Calculated properties

According to DFT-r2SCAN, Co3GeN (Cmcm) has a log moment slope with log volume of 2.61 and a hydrostatic bulk modulus of 195 GPa. According to DFT-r2SCAN, MnZrGe2 (Pbam) has a log moment slope with log volume of 2.07 and a hydrostatic bulk modulus of 86.2 GPa. At the DFT-r2SCAN level, Pd9Fe2Sc (P4/mmm) shows a log moment slope with log volume of 0.16 and a hydrostatic bulk modulus of 176 GPa. At the DFT-r2SCAN level, Sc2MnSi (Amm2) shows a log moment slope with log volume of 0.34 and a hydrostatic bulk modulus of 69.2 GPa. At the DFT-r2SCAN level, AlMn4Ti (F-43m) shows a log moment slope with log volume of 2.28 and a hydrostatic bulk modulus of 96.8 GPa. According to DFT-r2SCAN, C14 Fe2Hf (P6_3/mmc) has a log moment slope with log volume of 1.12 and a hydrostatic bulk modulus of 150 GPa. At the DFT-r2SCAN level, Ni4ZrSc5 (P4/mmm) shows a log moment slope with log volume of 18.7 and a hydrostatic bulk modulus of 99.9 GPa. At the DFT-r2SCAN level, C1b NiMnSb shows a log moment slope with log volume of 0.26 and a hydrostatic bulk modulus of 110 GPa. According to DFT-r2SCAN, Sn2Co3Zr2 (R3m) has a log moment slope with log volume of 3.25 and a hydrostatic bulk modulus of 133 GPa. According to DFT-r2SCAN, SrLaRh2O6 (Pmn21) has a log moment slope with log volume of 0.15 and a hydrostatic bulk modulus of 184 GPa. According to DFT-r2SCAN, NiFe3 (P4/mmm) has a log moment slope with log volume of 0.49 and a hydrostatic bulk modulus of 182 GPa. According to DFT-r2SCAN, Fe13Si2 (C2/m) has a log moment slope with log volume of 0.75 and a hydrostatic bulk modulus of 174 GPa.